With DFT (r2SCAN), we obtain for Ti₂NbAu (Fm3̄m) an energy of formation of -0.25 eV/atom. With RS-DDH, we obtain for ordered Ba₀.₅Sr₀.₅Al₂O₄ (P3̄1m) a calculated band gap of 7.74 eV.